Calculated properties

Compound, System, Theory, Remark, Reaction energy (from the separated reactants to the adsorbed products) [eV]
bare ruthenium(0001), "reaction HfCl4 → HfCl3* + Cl* at a full inhibitor layer of ethanethiol (bound by EtSH → C2H5S* + ½ H2; 6.3 per nm²), surface cell area 1.57 nm²", rev-vdW-DF2//r2SCAN+rVV10, "not checked against measurements; the inhibitors move aside, over an unknown barrier", 1.24